Simulation summary

| compound | symmetry | case | functional | remark | result |
|---|---|---|---|---|---|
| InGaZnO4 | P2/m | Li on Zn's site next to Si on Ga's site, Ga and Zn ordered in rows, charge 0, C1 symmetry, local vibrational mode: the highest of 4 | RPBE at r²SCAN's lattice | its lab check passed, but had no case like this | harmonic vibrational wavenumber 880 cm-1 |
| the gas-phase dissociative electron attachment e⁻ + CoH(CO) → Co(CO) + H⁻ | - | - | CCSD(T)//ωB97X-D3(BJ) | not checked against measurements | thermochemical reaction threshold ΔE(0 K) 2.24 eV |
| a free-standing (110) film of 6 cation layers cut from tetragonal (P42/nmc) ZrO2 | - | indexed on a 3.6 × 3.6 × 5.2 Å cell, at +1.5% biaxial strain, bare, held to its symmetry | PBEsol on r²SCAN+rVV10 geometries | not checked against measurements | bulk energy difference ΔE (equally strained parent crystal minus unstrained monoclinic P21/c) 105.2 meV per cation |
| surface step H₂O* + Cl* ⟶ HCl* + OH* on tetragonal WSi₂(112) terminated by Si | - | - | rev-vdW-DF2 | - | TS O···H distance (bond cleavage) 1.32 Å; d_TS(H-Cl), forming bond 1.50 Å; magnitude of the TS imaginary frequency with the slab atoms held fixed 372 cm-1; total net Bader charge of the adsorbed species in the TS geometry -0.78 e; zero-point vibrational energy correction to the forward reaction barrier -0.13 eV |
| aqueous reaction HF + [B(OH)3(OSiH3)]⁻ → [BF(OH)3]⁻ + SiH3(OH) | - | undissociated species, c = 1 mol/L, pure H2O as implicit solvent only | DLPNO-CCSD(T)/CBS//B3LYP-D4 plus ωB97M-V/SMD solvation | ωB97M-V favors borates' fluorination far too much, to judge by measurements; the continuum hydrates HF too weakly; continuum solvation is poor at so high a charge | Gibbs free energy of reaction at 25 °C -47.5 kJ mol⁻¹ |
| amorphous Si₃N₄ surface with 4.3 NH₂ nm⁻² and 4.3 NH nm⁻² | - | reaction N-H* + RuCpEt(CO)2 → N-RuEt(CO)2* + CpH (RuCpEt(CO)2 = dicarbonyl(cyclopentadienyl)(ethyl)ruthenium), 1.16 nm² supercell, gas pressure 10 Pa | transition-state theory on HSE06-D3(BJ)//r²SCAN+rVV10 | r2SCAN+rVV10 missed its lab check on sticking probabilities; a higher saddle may lie on the way; its edge-sharing tetrahedra may be unusually reactive; one patch of a glass that a learned potential made; the slab has a lower form | Arrhenius activation energy of the surface reaction starting from the adsorbed state at 250 °C 1.58 eV; log k (base 10, k in s⁻¹) for the surface reaction from the adsorbed state at 250 °C -3.2; lg(k_rev/s⁻¹), T = 250 °C 8.3; log10 of the reaction probability per surface collision at 250 °C -13.2 |
| dissociation of adsorbed CH₃O into adsorbed CH₃ and O on Ir(211) | - | - | rev-vdW-DF2 | this method missed its lab check | activation energy from the adsorbed reactant 1.45 eV |
| clean Mo(110) surface | - | Cl atom (bonded to 3 Mo of the surface; one of 2 alike) of the adsorbed product of the step SiH2Cl* → SiH2* + Cl* (earlier: SiH2Cl2 dissociates at its bond to Cl), θ = 0.89 nm⁻² | r²SCAN on r²SCAN+rVV10 geometries | the product may have lower forms | initial-state Bader charge of Cl (no core hole) -0.63 e; atoms-in-molecules (AIM) charge on Cl with the core vacancy present and its charge counted -0.11 e; Bader electrons gained by the adsorbate upon core-hole creation (overestimates the charge transfer) 0.53; spread of the Cl 2p3/2 initial-state shifts across like atoms (highest minus lowest) 0.06 eV |